Q: What does r²SCAN with a full core hole give for the O atom (of those within 4 Å) whose 1s level changes most at an O vacancy (charge +2) in amorphous oxide of In and Zn in the atomic ratio 1:3 (remark: such values missed their lab check; a learned potential made the glass; some sites include a lasting rearrangement of the glass)?
A: The 1σ dispersion of the change in X-ray absorption centroid position at the oxygen K edge over 16 sites is 0.22 eV, the ⟨ΔE_centroid⟩ (O K-edge XAS, same atom with defect minus without, mean over the 4 sites bonded to 2 In and 2 Zn) is 0.01 eV, the ⟨ΔE_centroid⟩ (O K-edge XAS, same atom with defect minus without, mean over the 6 sites bonded to 1 In and 3 Zn) is -0.02 eV and the shift of the centroid of the O K-edge absorption (relative to the same atom without the defect, mean over the 3 sites where it's bonded to 4 Zn) is -0.27 eV.